DFT results

We ran HSE06 on a complex of one oxygen vacancy and 2 hydrogen atoms near the interface of orthorhombic-phase Hf$_{0.5}$Zr$_{0.5}$O$_{2}$(100) on amorphous SiO$_{2}$ (offset 3.0 Å from interface no. 1 toward the interior of the orthorhombic Hf$_{0.5}$Zr$_{0.5}$O$_{2}$) (remark: one site in one model; not checked against measurements) and found that its binding energy (positive if bound) relative to 2 separate atoms of interstitial H 6.2 Å into the orthorhombic Hf0.5Zr0.5O2 (Fermi level at the CBM of orthorhombic Hf0.5Zr0.5O2) is -0.30 eV.